DFT results

With DD-PBE0 on HSE06 geometries, we obtain for a nearest-neighbor Ge_C–O_C pair in cubic diamond (C) (charge -1, spin 1/2, about C1 symmetry, nucleus: C with 4 C at 1.52 to 1.55 Å, 2.29 Å from the atom with the most spin) a ¹³C Fermi contact term a of 56.0 MHz, a b(¹³C) (where A∥ = a + 2b) of 4.91 MHz and a spin density integrated over the atom's Voronoi cell of 0.046 electrons.